DFT results

[r2SCAN meta-GGA] trigonal In4N3P (P3m1), V_P^× defect, 32-atom cell: electronic density of states near the Fermi level (within about 0.4 eV) = 0.102 states/eV per atom
[GGA-PBEsol] RhTeCl, sheet: electron affinity (EA) = 4.3 eV